Calculated properties

r2SCAN+rVV10 run on C19H14N2O3 (space group P-1) finished: CBM effective mass = 12.00 m₀